DFT results

r2SCAN-D4/SMD//B3LYP-D4 run on the aqueous cleavage of the Si-O bond of Si(OH)3-OAl(OH)2(H2O) (a cluster model of a silicate of Al) by HF with H3O⁺, 3 further explicit waters, etchant at 1 mol/L, its parts already together, associative path (remark: this method missed its lab check; includes the metal's uptake of water; the metal may hold too few waters; forms with a further bridge, which can be much lower, were left out) finished: reactant-complex free energy at 25 °C, referenced to the free reactants = -67.8 kJ/mol, Gibbs free energy change at 25 °C from the separated reactants to transition state 1 (Si-F bond-forming step) = -17.0 kJ/mol, G_rel of the 1st intermediate (adduct, T = 25 °C, referenced to separated reactants) = -27.2 kJ/mol, free energy at 25 °C of the second activated complex (2 hydrogen transfers) relative to the sum of the individual reactant free energies = -21.3 kJ/mol, G_rel of intermediate 2 (adduct, 25 °C, reference: reactants at infinite separation) = -44.8 kJ/mol, G_rel of the 3rd TS (Si-O bond-breaking step, T = 25 °C, zero at isolated reactants) = -20.5 kJ/mol